DFT results

transition-state theory on r²SCAN+rVV10 gives the reaction butanal → C4H8O(CH3)* (in which the surface's Si-C bond parts, with what it took from the surface in brackets) on methylated amorphous SiO2 (a model of SiOCH), with 2.8 Si-CH3 and 1.4 OH per nm² (1.45 nm² cell, gas at 10 Pa) (remark: this method missed its lab check on sticking probabilities; one patch of a glass that a learned potential made; the slab may have a lower form; with estimated vibrations) a log10 of the prefactor of the reaction from the adsorbed state in s⁻¹ (250 °C) of 12.2 and a log10 of the rate constant of the reaction from the adsorbed state in s⁻¹ (250 °C) of -13.4.
transition-state theory on r²SCAN+rVV10 gives the reaction Ti(NMe2)4 → C8H23N4Ti* + H* (by C-H scission; Ti(NMe2)4 = tetrakis(dimethylamido)titanium) at a full inhibitor layer of acetylacetone (enol) (bound by Hacac → C5H7O2* + ½ H2; 2.5 per nm²) on bare Ru(0001) surface (supercell area 1.57 nm², p<sub>gas</sub> = 10 Pa) (remark: not checked against measurements; the inhibitors move aside, over an unknown barrier; with estimated vibrations) a log10 of the prefactor of the reaction from the adsorbed state in s⁻¹ (250 °C) of 8.1 and a log10 of the rate constant of the reaction from the adsorbed state in s⁻¹ (250 °C) of -4.2.
transition-state theory on r²SCAN+rVV10 gives the reaction [C4H7O]* + Hf(OtBu)4 → OtBu* + [C4H7O]Hf(OtBu)3* (Hf(OtBu)4 = tetrakis(tert-butoxo)hafnium) at a full inhibitor layer of butanal (bound by butanal → C4H7O* + ½ H2; 4.0 per nm²) on bare W(110) surface (supercell area 1.48 nm², p<sub>gas</sub> = 10 Pa) (remark: not checked against measurements; from a constrained structure, not a true saddle; with estimated vibrations) a log10 of the prefactor of the reaction from the adsorbed state in s⁻¹ (250 °C) of 9.7 and a log10 of the rate constant of the reaction from the adsorbed state in s⁻¹ (250 °C) of -32.6.
transition-state theory on r²SCAN+rVV10 predicts that the reaction Mo(CO)6 → Mo(CO)6* (between the inhibitors) at a full inhibitor layer of pyridine (bound by pyridine → C5H4N* + ½ H2; 4.6 per nm²), less one molecule per cell, on bare Mo(110) surface (supercell area 1.54 nm², p<sub>gas</sub> = 10 Pa) (remark: not checked against measurements; from a constrained structure, not a true saddle; the top may be a constrained point on the way into the layer; with estimated vibrations) has a log10 of the prefactor of the reaction from the adsorbed state in s⁻¹ (250 °C) of 10.8 and a log10 of the rate constant of the reaction from the adsorbed state in s⁻¹ (250 °C) of 12.1.